DFT results

At the SG4 level, In₃GaP₂Sb₂ [No. 160] ((0001) in-plane biaxial strain of +3.6%) shows an atomic volume of 30 Å^3/atom.